RuPd2NiGe4 in Pm, monoclinic; optB86b-vdW; calculated energy band gap 0.00 eV